{"compound": "amorphous phase of In-Ga-Zn-O with 1:2:1 cation stoichiometry", "system": "O atom (bonded to 2 In and 1 Ga at 1.83 to 2.14 Å), defect-free, melt-quenched sample 4", "method": "LAK on r2SCAN geometries", "remark": "such values missed their lab check; a learned potential made the glass", "¹⁷O quadrupolar coupling constant C_Q [MHz]": 5.79}
{"compound": "amorphous In2O3", "system": "O atom (bonded to 3 In; 2.98 Å from the defect) at an O vacancy holding two H (charge +2; as one H on metal and a hydroxyl; the missing O was bonded to 4 In; nearest metals In at 2.0 Å, In at 2.1 Å, In at 2.7 Å, In at 2.8 Å and In at 3.8 Å)", "method": "LAK on r2SCAN geometries", "remark": "such values missed their lab check; a learned potential made the glass", "¹⁷O quadrupolar coupling constant C_Q [MHz]": 4.63}
{"compound": "amorphous InGaZnO4 of low density (5.53 g/cm³)", "system": "O atom (bonded to 1 Ga and 3 Zn; 4.00 Å from the defect) at interstitial H (charge +1; as a hydroxyl; nearest metals Zn at 2.4 Å, Zn at 2.4 Å, Zn at 2.4 Å, Ga at 2.4 Å and In at 2.7 Å)", "method": "HSE06 on r2SCAN geometries", "remark": "such values missed their lab check; a learned potential made the glass", "¹⁷O quadrupolar coupling constant C_Q [MHz]": 4.18}
{"compound": "a-InZnO (In:Zn = 1:1)", "system": "O atom (bonded to 2 In and 2 Zn at 1.91 to 2.18 Å), defect-free, melt-quenched sample 2", "method": "LAK on r2SCAN geometries", "remark": "such values missed their lab check; a learned potential made the glass", "¹⁷O quadrupolar coupling constant C_Q [MHz]": 1.39}
{"compound": "amorphous phase of In-Ga-Zn-O with 1:3:6 cation stoichiometry", "system": "O atom (bonded to 1 In, 1 Ga and 2 Zn; 3.43 Å from the defect) at an O vacancy holding one H (charge +1; as H on metal; the missing O was bonded to 2 Ga and 1 Zn; nearest metals Ga at 1.8 Å, Zn at 2.3 Å, Ga at 2.3 Å, Zn at 3.1 Å and Ga at 3.1 Å)", "method": "r2SCAN meta-GGA", "remark": "such values missed their lab check; a learned potential made the glass", "¹⁷O quadrupolar coupling constant C_Q [MHz]": -2.53, "electric field gradient asymmetry parameter": 0.89}
{"compound": "amorphous In-Ga-Zn oxide (In:Ga:Zn = 5:1:6)", "system": "O atom (bonded to 2 In and 2 Zn; 3.94 Å from the defect) at interstitial H (charge +1; as a hydroxyl; nearest metals In at 2.6 Å, In at 2.6 Å, In at 2.7 Å, In at 2.8 Å and Zn at 3.5 Å)", "method": "r2SCAN meta-GGA", "remark": "such values missed their lab check; a learned potential made the glass; includes a lasting rearrangement of the glass", "¹⁷O quadrupolar coupling constant C_Q [MHz]": -1.28, "electric field gradient asymmetry parameter": 0.82}
{"compound": "a-InGaO (In:Ga = 2:1)", "system": "O atom (bonded to 2 In and 1 Ga; 3.39 Å from the defect) at an O vacancy holding one H (charge +1; as H on metal; the missing O was bonded to 1 In and 2 Ga; nearest metals Ga at 2.1 Å, Ga at 2.5 Å, In at 3.1 Å, Ga at 3.2 Å and Ga at 3.6 Å)", "method": "r2SCAN meta-GGA", "remark": "such values missed their lab check; a learned potential made the glass", "¹⁷O quadrupolar coupling constant C_Q [MHz]": 5.40, "electric field gradient asymmetry parameter": 0.52}
{"compound": "amorphous phase of In-Ga-Zn-O with 2:1:1 cation stoichiometry", "system": "O atom (bonded to 2 In and 1 Ga; to 2 In and 2 Ga without the defect; 3.34 Å from the defect) at an O vacancy holding two H (charge +2; as one H on metal and a hydroxyl; the missing O was bonded to 1 In, 1 Ga and 1 Zn; nearest metals Ga at 1.8 Å, Zn at 2.1 Å, In at 2.1 Å, Ga at 3.0 Å and Zn at 3.6 Å)", "method": "r2SCAN meta-GGA", "remark": "such values missed their lab check; a learned potential made the glass; includes a lasting rearrangement of the glass; the sign means little, as η is near 1", "¹⁷O quadrupolar coupling constant C_Q [MHz]": -3.68, "electric field gradient asymmetry parameter": 0.96}